Calculated properties

When a defect pair of silicon-site germanium and oxygen-site carbon in alpha-quartz O₂Si (charge 0, spin 1, about C1 symmetry, nucleus: Ge with 3 O at 1.73 to 1.74 Å and 1 C at 1.85 Å, part of the defect, 1.85 Å from the atom with the most spin) is calculated with HSE06 (remark: the isotropic part lacks core polarization), the principal HFCC A(⁷³Ge), smallest in magnitude is 13.0 MHz, the ⁷³Ge A-tensor principal component (second largest in magnitude) is 13.7 MHz and the largest-magnitude principal value of the ⁷³Ge hyperfine tensor is 16.2 MHz.
When a defect pair of hydrogen at an interstitial site and silicon-site carbon in zinc blende GeSi (space group F4̄3m, #216) (an ordered alloy, charge 0, spin 1/2, about C3v symmetry, nucleus: Ge with 1 H at 2.16 Å and 3 Si at 2.35 Å, with the most spin) is calculated with HSE06 (remark: the isotropic part lacks core polarization), the principal HFCC A(⁷³Ge), smallest in magnitude is -18.9 MHz, the ⁷³Ge A-tensor principal component (second largest in magnitude) is -18.9 MHz and the largest-magnitude principal value of the ⁷³Ge hyperfine tensor is -100 MHz.
When a vacancy in Ge (at the measured lattice, charge -1, spin 1/2, about Cs symmetry, nucleus: Ge with 4 Ge at 2.45 to 2.47 Å, 4.21 Å from the atom with the most spin) is calculated with HSE06 (remark: probably depends on the cell's size; sensitive to the k-mesh; rough, as it's sensitive to the k-mesh; the isotropic part lacks core polarization), the principal HFCC A(⁷³Ge), smallest in magnitude is -7.32 MHz, the ⁷³Ge A-tensor principal component (second largest in magnitude) is -7.49 MHz and the largest-magnitude principal value of the ⁷³Ge hyperfine tensor is -13.8 MHz.
When Ge on Al's site in α-Al2O3 (space group R-3c) (charge -2, spin 1/2, about C3 symmetry, nucleus: Ge with 3 O at 2.05 Å, part of the defect and with the most spin) is calculated with HSE06 (remark: this charge is never the stable one; the isotropic part lacks core polarization), the principal HFCC A(⁷³Ge), smallest in magnitude is -52.4 MHz, the ⁷³Ge A-tensor principal component (second largest in magnitude) is 78.7 MHz and the largest-magnitude principal value of the ⁷³Ge hyperfine tensor is 78.7 MHz.
When a defect pair of a missing oxygen atom and a missing germanium atom in rutile GeO₂ (charge -1, spin 1/2, about Cs symmetry, nucleus: Ge with 6 O at 1.87 to 1.90 Å, 1.9 Å from the atom with the most spin) is calculated with HSE06 (remark: the isotropic part lacks core polarization), the principal HFCC A(⁷³Ge), smallest in magnitude is 11.3 MHz, the ⁷³Ge A-tensor principal component (second largest in magnitude) is 11.4 MHz and the largest-magnitude principal value of the ⁷³Ge hyperfine tensor is 12.2 MHz.